Compound; Space group; System; Method; Result
monoclinic B3N2As; C2/m, monoclinic; -; LDA; DOS near E_F (about ±0.4 eV) 0.113 states/eV per atom
Ti3WTe6S2; -; two-dimensional (2D) nanosheet; r²SCAN; "DOS near E_F (about ±0.4 eV) 0.515 states/eV per atom; spin polarization ratio near the Fermi energy -1.28 %; maximum site-projected spin moment 0.568 Bohr magnetons"